{"compound": "Pd3Te2", "space_group": "Cmcm", "method": "r²SCAN", "colour parameter L*": 80, "a*": 2, "CIE 1976 b* coordinate": 14, "CIELAB chroma": 14}
{"compound": "Zr5GaSn3", "space_group": "P6_3/mcm", "method": "r²SCAN", "colour parameter L*": 75, "a*": 0.00, "CIE 1976 b* coordinate": 4, "CIELAB chroma": 4}
{"compound": "LuPt2Si2", "space_group": "I4/mmm", "method": "r²SCAN", "colour parameter L*": 76, "a*": 1, "CIE 1976 b* coordinate": 4, "CIELAB chroma": 4}
{"compound": "ScTi2NiIr2Al3", "space_group": "Amm2", "method": "r²SCAN", "colour parameter L*": 78, "a*": 2, "CIE 1976 b* coordinate": 2, "CIELAB chroma": 3}